{"compound": "a-InGaZnO4 (low density, 5.53 g/cc)", "system": "11 O atoms (those within 4 Å of the defect) at an O vacancy (charge 0; the missing O was bonded to 2 In and 1 Ga; nearest metals In at 1.5 Å, In at 2.0 Å, Ga at 2.9 Å, Ga at 3.2 Å and In at 3.2 Å)", "method": "DFT-r2SCAN", "remark": "not checked against measurements; a learned potential made the glass", "mean initial-state O 1s binding-energy shift (relative to the same atoms without the defect) [eV]": -0.03}
{"compound": "non-crystalline In-Zn oxide of metal composition In:Zn = 2:1", "system": "In atom (neighbours O at 2.02, 2.08, 2.16 and 2.18 Å; H at 1.85 Å; nearest metal In at 3.17 Å; 1.85 Å from the defect) at an O vacancy holding one H (charge -1; as H on metal; the missing O was bonded to 3 In; nearest metals In at 1.5 Å, In at 2.1 Å, In at 2.4 Å, Zn at 2.4 Å and In at 3.6 Å)", "method": "LAK ΔSCF on r2SCAN geometries", "remark": "not checked against measurements; a learned potential made the glass; it may ionize in a larger cell; metals trap two of the electrons, and in HSE06 such forms are almost never as stable as charge +1; includes a lasting rearrangement of the glass; without the cell's charged background, about 0.2 eV higher per unit of positive charge", "core-level In 3d binding-energy shift (relative to its element's mean in the defect-free film) [eV]": -0.19}
{"compound": "SiH3N(CH3)2 adsorbed on Mo/Si-terminated tetragonal MoSi2(110)", "method": "rev-vdW-DF2", "remark": "some starts fell apart, so it may be short-lived", "zero-point energy change on adsorption [eV]": 0, "net Bader charge on the adsorbate [e]": -0.51, "work function change on adsorption (one adsorbate per 1.25 nm²) [eV]": -0.48, "highest harmonic wavenumber of the adsorbate [cm-1]": 2986}
{"compound": "gas-phase reaction RuF5 + H2 → RuHF4 + HF", "method": "PBE0-D3(BJ)", "remark": "not checked against measurements", "reaction enthalpy at 298 K [kJ/mol]": -90.9, "reaction entropy at 298 K and 1 bar [J/(mol K)]": 25}
{"compound": "gas-phase ion-pair formation e⁻ + ZnEt(iPr) → Zn(iPr)⁺ + C2H5⁻ + e⁻", "method": "r2SCAN-D4//ωB97X-D3(BJ)", "remark": "not checked against measurements", "thermochemical threshold energy at 0 K [eV]": 9.74}
{"compound": "elementary step CHCCHCCH* → CHCCHCC* + H* at the Al/Co-terminated (110) surface of CoAl", "method": "rev-vdW-DF2", "remark": "not checked against measurements", "reaction energy (each species adsorbed separately) [eV]": -0.05}
{"compound": "gas-phase dissociative electron attachment e⁻ + Y(vinyl)Cl2 → Y(vinyl)Cl⁻ (rearranged) + Cl", "method": "CCSD(T)//ωB97X-D3(BJ)", "remark": "not checked against measurements", "thermochemical threshold energy at 0 K [eV]": 4.19}
{"compound": "amorphous Al2O3 with 7.2 OH/nm²", "system": "reaction C6H15OSi* + H* → C6H16OSi at a full inhibitor layer of butyl(dimethylamino)dimethylsilane (bound by SiMe2(nBu)(NMe2) + H* → SiC6H15* + C2H7N; 2.7 per nm²), cell footprint 1.11 nm²", "method": "transition-state theory on HSE06-D3(BJ)//r2SCAN+rVV10", "remark": "r2SCAN+rVV10 missed its lab check on layers' densities and losses; one patch of a glass that a learned potential made; the slab has a lower form", "log10 of the net rate per site in s⁻¹, ignoring competing reactions (150 °C)": 1.2, "log10 of the net rate per site in s⁻¹, ignoring competing reactions (250 °C)": 4.7, "log10 of the net rate per site in s⁻¹, ignoring competing reactions (350 °C)": 7.1, "log10 of the net rate per site in s⁻¹, ignoring competing reactions (450 °C)": 8.7}
{"compound": "the gas-phase dissociative ionization e⁻ + InBr3(OMe2) → InBr2(OMe2) + Br⁺ + 2 e⁻", "method": "B2GP-PLYP-D3(BJ)//ωB97X-D3(BJ)", "remark": "not checked against measurements", "thermochemical threshold energy at 0 K [eV]": 15.10}
{"compound": "the reaction Ru(dmbd)(CO)3* → Ru(dmbd)(CO)2* + CO* on Ru(10-15)", "system": "dmbd: 2,3-dimethylbutadiene", "method": "harmonic transition-state theory on rev-vdW-DF2", "remark": "this method missed its lab check on barriers; it probably has a faster way to split", "log10 of the forward rate constant in s⁻¹ (200 °C)": 9.9, "log10 of the forward rate constant in s⁻¹ (300 °C)": 10.5, "log10 of the forward rate constant in s⁻¹ (400 °C)": 10.9, "log10 of the reaction probability per collision from the gas (300 °C)": 0.0}
{"compound": "Si-N bond breaking by H2O (aqueous, Si3N4 cluster model Si(OH)3-NHSiF3)", "system": "extra explicit H2O: 3, medium: pure water, mechanism: associative", "method": "ωB97M-V/C-PCM//B3LYP-D4", "remark": "this method missed its lab check; ωB97M-V's Si-N barriers are far below those from measured etch rates", "Gibbs energy barrier at 25 °C (largest rise from the reactants or any minimum reached first) [kJ/mol]": 94.4, "log10 of the Eyring rate per bond in s⁻¹ (25 °C, in pure water)": -3.7}
{"compound": "wurtzite AlN containing 16.7 at.% lanthanum relative to total cations", "system": "(0001) growth plane, -1% biaxial strain, one quasi-random Al40La8N48 simulation cell, free of domain walls", "method": "DFT-r2SCAN", "remark": "not checked against measurements", "elastic constant C11 [GPa]": 297, "elastic constant C12 [GPa]": 142, "elastic constant C13 [GPa]": 106, "elastic constant C33 [GPa]": 321, "elastic constant C44 [GPa]": 78}
{"compound": "C diffusion in the Σ9 symmetric tilt grain boundary of fcc Rh with (221) boundary plane and [1-10] tilt axis", "method": "DFT-r2SCAN", "remark": "this method missed its lab check", "segregation energy from its most stable site in bulk Rh (negative if bound) [eV]": -0.65}
{"compound": "HfO2/SiO2 (IL)/Si(001)", "system": "O atom (bonded to 1 Si at 1.71 Å and 3 Hf at 2.27 to 2.33 Å; 2.0 Å into the amorphous HfO2 from the SiO2/HfO2 interface nearest the channel's upper face) in a stack", "method": "PBEsol ΔSCF on HSE06 geometries", "remark": "atoms' shifts narrowly missed their lab check; one small model of the interface; a final state kept from drawing electrons into an empty level; includes this model's interface dipole", "core-level O 1s binding-energy shift (relative to the mean line inside the amorphous SiO2 on the channel's upper face) [eV]": -0.27, "initial-state part of the O 1s shift (relative to the mean line inside the amorphous SiO2 on the channel's upper face) [eV]": 0.60, "final-state (screening) part of the O 1s shift (relative to the mean line inside the amorphous SiO2 on the channel's upper face) [eV]": -0.87}
{"compound": "V_O in a-In-Ga-Zn-O (In:Ga:Zn = 4:2:3)", "system": "independent structural model 2 with 168 atoms", "method": "DD-PBE0", "remark": "a learned potential made the glass; not checked against measurements", "transition level below conduction band (+2/0, between each charge's most stable site) [eV]": 0.24}
{"compound": "3R-molybdenum disulphide", "system": "interstitial tantalum atom (Ta_i)", "method": "DFT-HSE06", "remark": "a lower state may be missing; spin-orbit coupling matters here, and is left out; a less sure level; may be too deep; less sure for a partly filled d or f shell; this method missed its lab check", "transition level above valence band (+1/0) [eV]": 1.18, "transition level below conduction band (+1/0) [eV]": 0.16}